Ra2CaPtO6 (Fm-3m), neutral O interstitial, 40-atom cell, from the pure elements | DFT (r2SCAN) | E_form: 3.3 eV
Cd3Zn3STe5 (P1), neutral vacant Cd site (Va_Cd) (site 1 of 3), 24-atom supercell, elemental reference states | DFT-PBEsol | E_form: 2.3 eV
LiScC2O6 (R-3), neutral vacant C site (Va_C), 30-atom supercell, elemental reference states | DFT (r2SCAN) | E_form: 7.8 eV
Ca4MgSe5 (R-3m), neutral vacant Se site (Va_Se) (site 3 of 3), 40-atom supercell, elemental reference states | DFT (r2SCAN) | E_form: 4.9 eV
ZrV4W (F-43m), neutral antisite Zr on the W sublattice (Zr_W), 24-atom supercell, elemental reference states | PET-OMAD-S (machine-learned potential) | E_form: 0.4 eV
Fe11Co2Pt2Ni (Pmm2), neutral Co vacancy (site 1 of 2), 32-atom cell, from the pure elements | SevenNet-l3i5 (machine-learned potential) | E_form: 1.6 eV
Ag12Zn3Sn (P4/mmm), neutral antisite Zn on the Ag sublattice (Zn_Ag) (site 5 of 5), 32-atom supercell, elemental reference states | SG4 (remark: doubtful: it includes the strain energy of another functional's geometry) | E_form: 0.0 eV
HfTi2SiO8 (Cmm2), neutral antisite Hf on the Ti sublattice (Hf_Ti) (site 1 of 2), 48-atom supercell, elemental reference states | hybrid DFT (HSE06) | E_form: -0.9 eV
TiIrAl3 (Pm-3m), neutral antisite Ir on the Ti sublattice (Ir_Ti), 30-atom supercell, elemental reference states | MACE-MPA-0 (machine-learned potential) | E_form: -0.3 eV
Zr3TiIn3Se8 (R-3m), neutral In vacancy, 30-atom cell, from the pure elements | DFT (r2SCAN) | E_form: -0.6 eV
Mo2Ir3Rh3 (P-6m2), neutral antisite Mo on the Ir sublattice (Mo_Ir), 24-atom supercell, elemental reference states | hybrid DFT (HSE06) (remark: doubtful: it includes the strain energy of another functional's geometry) | E_form: 0.1 eV
B2 CoFe, neutral vacant Co site (Va_Co), supercell of 32 atoms, under iron-rich conditions | DFT-PBEsol | E_form: 1.6 eV
ordered Ta0.5Nb0.5Al (P4/mmm), neutral antisite Nb on the Ta sublattice (Nb_Ta), 32-atom supercell, elemental reference states | TM | E_form: -0.2 eV
Ta2NbIr (P4_2/mmc), neutral antisite Ta on the Ir sublattice (Ta_Ir), 32-atom supercell, elemental reference states | DFT-PBEsol | E_form: 1.8 eV
ordered Mg0.5Zn0.5Te (Pnma), neutral vacant Te site (Va_Te) (next to 1 Mg and 3 Zn), 32-atom supercell, elemental reference states | DFT-PBEsol | E_form: 2.7 eV
Ca2Pt7CuP3 (I-4m2), neutral H at an interstitial site (H_i), 26-atom supercell, elemental reference states | DFT-PBEsol | E_form: 0.3 eV
Zr3PdZn2 (P4/mmm), neutral antisite Zr on the Zn sublattice (Zr_Zn), 24-atom supercell, elemental reference states | hybrid DFT (HSE06) (remark: doubtful: it includes the strain energy of another functional's geometry) | E_form: 1.0 eV
VSb2Se4 (C2/m), neutral vacant Sb site (Va_Sb) (site 1 of 2), 28-atom supercell, elemental reference states | rVV10 (remark: doubtful: it relaxed to a cell whose proportions differ from the given one's by over 8%) | E_form: -0.2 eV
ScPd14Au (P4/mmm), neutral Pd vacancy (site 2 of 5), 32-atom cell, from the pure elements | hybrid DFT (HSE06) (remark: doubtful: it includes the strain energy of another functional's geometry) | E_form: 1.0 eV
WV3SeTe7 (Cm), neutral vacant Te site (Va_Te) (site 5 of 7), 36-atom supercell, elemental reference states | hybrid DFT (HSE06) (remark: doubtful: it includes the strain energy of another functional's geometry) | E_form: -0.2 eV
TiNbW2N4 (Amm2), neutral interstitial N (N_i), 24-atom supercell, elemental reference states | DFT (r2SCAN) | E_form: 4.1 eV
Y2NiAl8 (P4/mmm), neutral vacant Y site (Va_Y), 33-atom supercell, elemental reference states | r2SCAN+rVV10 (remark: doubtful: it includes the strain energy of another functional's geometry) | E_form: 2.8 eV
MgCuAs (P3m1), neutral vacant Cu site (Va_Cu) (7-fold site), 54-atom supercell, elemental reference states | TM (remark: doubtful: it includes the strain energy of another functional's geometry) | E_form: -0.6 eV
Sr5Ca2 (C2/m), neutral vacant Sr site (Va_Sr) (site 3 of 3), supercell of 28 atoms, under calcium-rich conditions | DFT (r2SCAN) | E_form: 1.2 eV